Simulation summary

trigonal GeBi₃SbSe₇ (#156) by HSEsol (remark: doubtful: the step to a band edge, which was taken from another method's bands, may not hold here) => computed band gap E_g 0.43 eV
orthorhombic Na₃LiZn₂S₄ (#44) by HSE06@PBE => computed direct band gap 2.661 eV
tetragonal Hf₃ZrO₈ (#115), +1% biaxial strain parallel to (110) by DFT-PBE => CBM effective mass 1.08 mₑ
hexagonal WMoS₂Se₂ (#187), +2.4% biaxial strain parallel to (0001) by rev-vdW-DF2 (remark: without LO-TO splitting) => highest phonon wavenumber at q = 0 (without LO–TO splitting) 437 cm^-1
LaZn3C2 (P6/mmm) by DFT-PBEsol (remark: doubtful) => mean density of states in a window of roughly ±0.2 eV centred on E_F 0.350 states/eV per atom
orthorhombic Hf₃TiO₈ (#38) by DFT (LDA) (remark: doubtful) => CBM effective mass 1.32 mₑ
Zr3HfO8 (P4/mmm), at 6 GPa by rev-vdW-DF2 => computed direct band gap 3.541 eV
tetragonal Sr₂ZrTiO₆ (#123), under 5 GPa by DFT (LDA) (remark: doubtful) => reciprocal of the direction-averaged inverse hole effective mass 1.195 mₑ
tetragonal GaAl₂P₃ (#119), +2% biaxial strain parallel to (100) by DFT-PBEsol => frequency of the lowest Γ-point optical mode (negative values denote imaginary frequencies) 106.0 cm^-1, average high-frequency dielectric constant 9.174, directionally averaged long-wavelength refractive index 3.029
orthorhombic GaIn₃Sb₄ (#38) by DFT-r2SCAN => incompressibility 45 GPa
MgGeO3 (C2/m) by SevenNet-l3i5+D3(BJ) (machine-learned potential) => heat of formation -2.12 eV per atom [lab value: MgGeO3 (phase not stated): formation enthalpy -1208.3 kJ/mol (298 K)]
orthorhombic HfTi₃Si₄ (#59) by DFT-PBE => mean density of states in a window of roughly ±0.4 eV centred on E_F 0.569 states/eV per atom